Computed values

compound, space group, method, result
L12 SnNi3, -, r2SCAN meta-GGA, density of states at the Fermi level 0.53 per eV per atom
CH3CsN2O, P212121, r²SCAN+rVV10, rate of change of the band gap with pressure 153 meV/GPa; calculated V(dE_g/dV) -3.49 eV; calculated slope of the minimum direct gap vs. ln(V/V0) -3.49 eV; K 22.8 GPa
La2PTe, "R-3m, #166", r²SCAN+rVV10, calculated fundamental gap including spin–orbit effects 0.00 eV
NbCu2YSr2O8, "P4/mmm, #123", HSE06 hybrid DFT, calculated minimum vertical gap between the valence and conduction bands 2.79 eV
Ba4CrPa3O12, Im-3m, r2SCAN meta-GGA, elastic stiffness constant C11 246 GPa; elastic stiffness constant C12 77.1 GPa; elastic stiffness constant C44 54.8 GPa
GaLa3, "Pm-3m, #221", r2SCAN meta-GGA, Ga 4p orbital occupancy per atom 2.1; mean energy of the filled gallium 4p states measured from the Fermi level -1.21 eV
Os2NbTa3, "Cmmm, #65", r2SCAN meta-GGA, volume-normalized absorption cross section of a small nanosphere in water (400–700 nm) 8.7 μm²/μm³; volume-normalized absorption cross section of a small nanosphere in water (700–1350 nm) 3.0 μm²/μm³
AgK2AsO4, "I-4, #82", r2SCAN meta-GGA, cell volume per atom 17 Å³ per atom